Calculations on vacancy-mediated Os diffusion in ruthenium (space group P63/mmc) (on the Ru sublattice, in a pair with one Ru vacancy) with RPBE on r²SCAN geometries (remark: the same calculation in r2SCAN missed its lab check on differences between solutes) yield a Q with thermal equilibrium vacancies of 5.11 eV and an E_a for diffusion at constant c_v of 2.47 eV.